[Boltzmann equation in r2SCAN+rVV10] BiTeCl (P63mc): ratio of coherence conductivity κc to total lattice thermal conductivity κL at 300 K (BTE with the r2SCAN functional) = 2.46 %, max/min LTC anisotropy at 300 K (DFT-r2SCAN + BTE) = 4.20, minimum principal component of κph(300 K) from the BTE at the r²SCAN level = 0.79 W m⁻¹ K⁻¹, average frequency-normalised phonon linewidth at 300 K (Boltzmann transport, r2SCAN) = 2.56 %, isotropic average of the lattice thermal conductivity tensor at 300 K (Boltzmann transport, r2SCAN meta-GGA) = 2.48 W m⁻¹ K⁻¹, mean phonon thermal conductivity κph at 300 K and 20 nm grain size calculated using r2SCAN with van der Waals corrections = 1.09 W m⁻¹ K⁻¹
[Boltzmann equation in r2SCAN] lutetium orthotantalate (P2/c): ratio of coherence conductivity κc to total lattice thermal conductivity κL at 300 K (BTE with the r2SCAN functional) = 7.14 %, max/min LTC anisotropy at 300 K (DFT-r2SCAN + BTE) = 2.03, minimum principal component of κph(300 K) from the BTE at the r²SCAN level = 2.97 W m⁻¹ K⁻¹, average frequency-normalised phonon linewidth at 300 K (Boltzmann transport, r2SCAN) = 2.28 %, average κL (r2SCAN, 300 K) = 4.77 W m⁻¹ K⁻¹
[Boltzmann equation in r2SCAN+rVV10] ordered Bi2Te1.5S1.5 (R3m): ratio of coherence conductivity κc to total lattice thermal conductivity κL at 300 K (BTE with the r2SCAN functional) = 11.86 %, mode-averaged phonon linewidth normalized by frequency at 300 K in r2SCAN with van der Waals corrections = 4.3 %, isotropic average of the lattice thermal conductivity tensor at 300 K (Boltzmann transport, r2SCAN meta-GGA) = 1.62 W m⁻¹ K⁻¹
[Boltzmann equation in r2SCAN+rVV10] ordered MoSe0.5S1.5 (P3m1): ratio of coherence conductivity κc to total lattice thermal conductivity κL at 300 K (BTE with the r2SCAN functional) = 0.07 %, max/min LTC anisotropy at 300 K (DFT-r2SCAN + BTE) = 45.45, minimum principal component of κph(300 K) from the BTE at the r²SCAN level = 1.80 W m⁻¹ K⁻¹, average frequency-normalised phonon linewidth at 300 K (Boltzmann transport, r2SCAN) = 0.22 %, isotropic average of the lattice thermal conductivity tensor at 300 K (Boltzmann transport, r2SCAN meta-GGA) = 55.27 W m⁻¹ K⁻¹
[Boltzmann equation in r2SCAN+rVV10] ordered Mg0.5Zn0.5SnAs2 (I-4): ratio of coherence conductivity κc to total lattice thermal conductivity κL at 300 K (BTE with the r2SCAN functional) = 0.72 %, max/min LTC anisotropy at 300 K (DFT-r2SCAN + BTE) = 1.02, minimum principal component of κph(300 K) from the BTE at the r²SCAN level = 12.22 W m⁻¹ K⁻¹, average frequency-normalised phonon linewidth at 300 K (Boltzmann transport, r2SCAN) = 0.81 %, isotropically averaged lattice contribution to the thermal conductivity at 300 K (vdW-corrected r2SCAN) = 12.3 W m⁻¹ K⁻¹
[Boltzmann equation in r2SCAN] ZnBeGe2N4 (I-4): ratio of coherence conductivity κc to total lattice thermal conductivity κL at 300 K (BTE with the r2SCAN functional) = 0.20 %, max/min LTC anisotropy at 300 K (DFT-r2SCAN + BTE) = 1.22, minimum principal component of κph(300 K) from the BTE at the r²SCAN level = 47.41 W m⁻¹ K⁻¹, r2SCAN average phonon linewidth-to-frequency ratio at 300 K = 0.3 %, average κL (r2SCAN, 300 K) = 50.85 W m⁻¹ K⁻¹
[Boltzmann equation in r2SCAN] cubic lutetium sesquioxide: ratio of coherence conductivity κc to total lattice thermal conductivity κL at 300 K (BTE with the r2SCAN functional) = 7.67 %, max/min LTC anisotropy at 300 K (DFT-r2SCAN + BTE) = 1.00, minimum principal component of κph(300 K) from the BTE at the r²SCAN level = 13.79 W m⁻¹ K⁻¹, average frequency-normalised phonon linewidth at 300 K (Boltzmann transport, r2SCAN) = 1.25 %, average κL (r2SCAN, 300 K) = 13.8 W m⁻¹ K⁻¹ [measured: thermal conductivity = 12.6 W/(m K) (single crystal, undoped)]
[Boltzmann equation in r2SCAN] CdZnSeS (R3m): ratio of coherence conductivity κc to total lattice thermal conductivity κL at 300 K (BTE with the r2SCAN functional) = 1.77 %, max/min LTC anisotropy at 300 K (DFT-r2SCAN + BTE) = 1.07, minimum principal component of κph(300 K) from the BTE at the r²SCAN level = 5.41 W m⁻¹ K⁻¹, average frequency-normalised phonon linewidth at 300 K (Boltzmann transport, r2SCAN) = 3.23 %, average κL (r2SCAN, 300 K) = 5.53 W m⁻¹ K⁻¹